Simulation summary

tetragonal Cd₂Sn₂Se₃Te in No. 99; PET-OMAD-S (machine-learned potential); energy of formation: -0.4 eV per atom